Computed values

With LAK on r2SCAN geometries, we obtain for an O atom (bonded to 3 In and 1 Ga at 2.07 to 2.57 Å) in In-Ga-Zn oxide (amorphous, 3:1:1 metal atomic ratio) (quenched sample no. 7, free of defects) (remark: such values missed their lab check; a learned potential made the glass; the sign means little, as η is near 1) a C_Q(¹⁷O) of -2.94 MHz. Calculations on an O atom (bonded to 1 In, 1 Ga and 1 Zn; 3.74 Å from the defect) at an O vacancy with one H 2.6 Å away (charge -1; as H on metal; the missing O was bonded to 1 In and 2 Ga; the metals nearest to the vacant site are Ga at 1.4 Å, In at 1.9 Å, Ga at 2.1 Å, Zn at 3.1 Å and Ga at 3.4 Å) in In-Ga-Zn oxide (amorphous, 1:4:1 metal atomic ratio) with LAK on r2SCAN geometries (remark: such values missed their lab check; a learned potential made the glass; metals trap two of the electrons, and in HSE06 such forms are almost never as stable as charge +1) yield a C_Q(¹⁷O) of 5.28 MHz.